According to HSE06, ZnCdO$_{2}$ in P3m1 (biaxial ε$_{∥}$ = -1%, (0001) plane) has a calculated minimum vertical band gap of 0.889 eV.